A 2D slab of ZrBrCl (space group P2<sub>1</sub>/m) (thickness of 2 layers) was studied in HSE06+D3, where its E<sub>vac</sub> − E<sub>VBM</sub> equals 4.80 eV.